Zn2PBr (I-42d) by PBEsol → elastic stiffness c33 74.43 GPa, elastic stiffness c44 25.02 GPa, isotropic Poisson ratio (VRH) 0.324, longitudinal wave velocity of the polycrystalline aggregate 4.090 km s⁻¹, transverse elastic wave velocity in the polycrystal 2.086 km s⁻¹, Debye temperature from elastic wave velocities 245.1 K
2H-niobium disulfide by HSE06+D3(BJ) → volume 17.7 Å3/atom